First-principles data

compound  space group  theory  energy of mixing from AlGaN2 and AlInN2 in the P3m1 structure [meV/atom]
GaInAl₂N₄  Cm, monoclinic  SevenNet-l3i5+D3(BJ) (machine-learned potential)  4.160